DFT results

intermetallic Mn2Ga2Sn(0001) [P-3m1, no. 164] (slab thickness = 5.0 Å) was studied in optPBE-vdW, where its density of states within about 0.2 eV of the Fermi energy equals 0.785 states/eV per atom, its spin polarisation near the Fermi level equals -65.10 % and its maximum site-projected spin moment equals 3.530 μ_B.

Within DFT-LDA, intermetallic ZrCd [P4/nmm, no. 129] is found to have a density of states within about 0.2 eV of the Fermi energy of 0.735 states/eV per atom and a ⟨vF⟩ of 3.871 10⁵ m/s.

Within r2SCAN+D3(BJ)-ATM+SOC, the (100) face of SrCu2Si2 (strontium copper silicide) [I4/mmm, no. 139] (slab thickness = 8.3 Å) is found to have a density of states within about 0.2 eV of the Fermi energy of 0.364 states/eV per atom.

Within PBEsol+SOC, intermetallic Fe4GaAl5(110) [P4/mmm, no. 123] (slab thickness = 4.1 Å) is found to have a density of states within about 0.2 eV of the Fermi energy of 0.681 states/eV per atom, a maximum site-projected spin moment of 2.144 μ_B and a maximum absolute site-resolved orbital moment m_orb of 0.068 μ_B.

intermetallic Mo2Ru4CuAl(11-20) [R-3m, no. 166] (slab thickness = 4.3 Å) was studied in HSE, where its density of states within about 0.2 eV of the Fermi energy equals 0.590 states/eV per atom.

Within GGA-PBEsol, intermetallic Ni7Al3(010) [C2/m, no. 12] (slab thickness = 5.4 Å) is found to have a density of states within about 0.2 eV of the Fermi energy of 0.886 states/eV per atom.

Within sX-LDA, La4BBrCl4 [C2/m] is found to have a density of states within about 0.2 eV of the Fermi energy of 0.393 states/eV per atom.

MnP-type WP(010) (slab thickness = 9.7 Å) was studied in optB88-vdW, where its density of states within about 0.2 eV of the Fermi energy equals 0.580 states/eV per atom.

intermetallic Ti5Rh4Pt(101) [P4/mmm, no. 123] (slab thickness = 8.6 Å) was studied in r2SCAN+SOC, where its density of states within about 0.2 eV of the Fermi energy equals 0.933 states/eV per atom.

Within HSE12s, intermetallic Ag3Zn3In(0001) [P6_3/m, no. 176] (slab thickness = 4.6 Å) (remark: doubtful) is found to have a density of states within about 0.2 eV of the Fermi energy of 0.480 states/eV per atom.

intermetallic TaMo(100) [C2/m, no. 12] (slab thickness = 15.9 Å) was studied in HISS (remark: doubtful), where its density of states within about 0.2 eV of the Fermi energy equals 0.446 states/eV per atom.

Within r2SCAN+D3(BJ)-ATM, the (111) surface of Pd2P [Fm-3m] (13.0 Å film) (remark: doubtful) is found to have a density of states within about 0.2 eV of the Fermi energy of 0.599 states/eV per atom.